DFT results

Crystal	Case	Method	Remark	Change in transition-state energy from the clean surface, with both energies relative to the gas [eV]
reaction Ti(N(CH3)2)3(Cp)* → Ti(N(CH3)2)3* + (Cp)* on Si-terminated C54-TiSi2(111) precovered with 7.7 CH3 per nm²	1.82 nm² cell	optB88-vdW//rev-vdW-DF2	the same calculation in rev-vdW-DF2 missed its lab check on clean surfaces' barriers; the surface itself rearranges; only an estimate, as no saddle converged; it binds differently on the clean surface	1.43
the reaction SiH3N(CH3)2* → N(CH3)2* + SiH3* on Si-terminated TaSi2(10-12) precovered with 7.9 Cl per nm²	1.53 nm² cell	RPBE//rev-vdW-DF2	the layer has a lower arrangement that the search missed; the surface itself rearranges; the layer rearranges into a higher form than its reference, and a lower one may exist; may include a further rebuilding of the surface	1.93
the reaction NiCl2* → NiCl* + Cl* on Si-terminated NiSi2(111) precovered with 15.6 Ni per nm²	1.15 nm² cell	r²SCAN+rVV10//rev-vdW-DF2	the same calculation in rev-vdW-DF2 missed its lab check on clean surfaces' barriers; the clean surface's value is doubtful	-0.22
Nb(CH3)3Cl2* → Nb(CH2)(CH3)2Cl2* + H* step on Si-terminated NbSi2(10-12) at a CH3 precoverage of 6.5 nm⁻²	1.53 nm² cell	rev-vdW-DF2	this method missed its lab check on clean surfaces' barriers; the barrier may be far too high, as the path may not begin at the reactant's lowest pose; the saddle has no imaginary mode on a rigid slab; the surface itself rearranges; the layer rearranges into a higher form than its reference, and a lower one may exist; may include a further rebuilding of the surface; it binds differently on the clean surface	1.68
Ni(CH2CHCH2)2(ad) → Ni(CH2CHCH2)(CH2CHCH)(ad) + H(ad) on Ni/Si-terminated NiSi(111) precovered with 2.6 × 10¹⁴ Si atoms/cm²	1.16 nm² cell	r²SCAN+rVV10//rev-vdW-DF2	the same calculation in rev-vdW-DF2 missed its lab check on clean surfaces' barriers; the barrier may be too low, as DFT didn't follow the whole path; it binds differently on the clean surface	1.73
the reaction N2H4* → 2 NH2* on Ir(111) precovered with 1.2 (EtCp) per nm²	1.61 nm² cell	RPBE//rev-vdW-DF2	the clean surface's cell may differ in width	0.34
elementary step HCOOH* → HCO* + OH* over Mo(110) in the presence of 1.7 preadsorbed (CH3)3CN species per nm²	1.75 nm² cell	rev-vdW-DF2	this method missed its lab check on clean surfaces' barriers; the clean surface's cell may differ in width	-0.02
the reaction HCOOH* → HCO* + OH* on Ru(0001) precovered with 1.3 chd per nm²	1.59 nm² cell, chd: 1,3-cyclohexadiene	r²SCAN+rVV10//rev-vdW-DF2	the same calculation in rev-vdW-DF2 missed its lab check on clean surfaces' barriers; the search may have missed a lower arrangement of the layer; the clean surface's cell may differ in width	0.00
reaction HCOOH* → HCO* + OH* on Rh(111) precovered with 1.3 hfac per nm²	1.57 nm² cell, hfac: hexafluoroacetylacetonate	r²SCAN+rVV10//rev-vdW-DF2	the same calculation in rev-vdW-DF2 missed its lab check on clean surfaces' barriers; the barrier may be too high, as the path starts above the reactants' lowest state; the slab's lower magnetic state isn't used; the clean surface's value is doubtful; the clean surface's cell may differ in width	-0.10
the reaction Sc(MeCp)3* → Sc(MeCp)2* + (MeCp)* on Al/Sc-terminated Al3Sc(111) precovered with 15.3 Al per nm²	2.03 nm² cell	r²SCAN+rVV10//rev-vdW-DF2	the same calculation in rev-vdW-DF2 missed its lab check on clean surfaces' barriers; the barrier may be too high, as the path starts above the reactants' lowest state; only an estimate, as no saddle converged; the clean surface's value is doubtful	0.57
SiH3Cl* → SiH2Cl* + H* on I-precovered, Si-terminated Mo3Si(110) (5.9 I/nm²)	1.35 nm² cell	optB88-vdW//rev-vdW-DF2	the same calculation in rev-vdW-DF2 missed its lab check on clean surfaces' barriers; the layer rearranges into a higher form than its reference, and a lower one may exist; getting through the layer probably has a higher barrier; it binds differently on the clean surface	1.90
the reaction SiH3CH3* → SiH2CH3* + H* on Si-terminated tetragonal MoSi2(112) precovered with 8.1 Cl per nm²	1.24 nm² cell	r²SCAN+rVV10//rev-vdW-DF2	the same calculation in rev-vdW-DF2 missed its lab check on clean surfaces' barriers; the layer has a lower arrangement that the search missed; the surface itself rearranges; the layer rearranges into a higher form than its reference, and a lower one may exist; may include a further rebuilding of the surface; it binds differently on the clean surface	1.22
reaction Ru(dmbd)(CO)3* → Ru(CH3C(CH2)C(CH2)CH2)(CO)3* + H* on Al-terminated RuAl(100) precovered with 6.2 CH3 per nm²	1.61 nm² cell, dmbd: 2,3-dimethylbutadiene	optB88-vdW//rev-vdW-DF2	the same calculation in rev-vdW-DF2 missed its lab check on clean surfaces' barriers; the barrier may be too high, as the path starts above the reactants' lowest state; it binds differently on the clean surface	1.90
the reaction H2* → 2 H* on Al-terminated Al3Ta(110) precovered with 15.8 Ta per nm²	1.4 nm² cell	RPBE//rev-vdW-DF2	it binds differently on the clean surface	-1.25
reaction Cu(P(CH3)3)(Cp)* → Cu(cyclo[CCHCHCHCH])(P(CH3)3)* + H* on Al-terminated θ-CuAl2(001) precovered with 6.6 CH3 per nm²	1.83 nm² cell	optB88-vdW//rev-vdW-DF2	the same calculation in rev-vdW-DF2 missed its lab check on clean surfaces' barriers; the layer rearranges into a higher form than its reference, and a lower one may exist; it binds differently on the clean surface	1.14
reaction Si3H8* → SiH3SiH2* + SiH3* on Si-terminated PtSi(011) (axes b < a < c) precovered with 15.8 Si per nm²	1.58 nm² cell	RPBE//rev-vdW-DF2	the search may have missed a lower arrangement of the layer; the clean surface was searched harder than the layer	0.32